First-principles data

With HSE12s, we obtain for a neutral H interstitial in VPd5Au2 in I4/mmm (32-atom cell) a spin polarisation near the Fermi level of 11.03 %, a total spin moment m_s of the cell of 7.94 μB and a highest spin magnetic moment among all atomic sites of 1.972 μB.
Calculations on tetragonal intermetallic HfTa₃Mn₂Au₁₈ in No. 107 with r²SCAN yield a spin polarisation near the Fermi level of -11.16 %, a highest spin magnetic moment among all atomic sites of 4.585 μB and an energy of mixing ΔE_mix (reference states: Hf₂MnAu₉ and Ta₂MnAu₉, both in space group P4/mmm) of -4.192 meV/atom.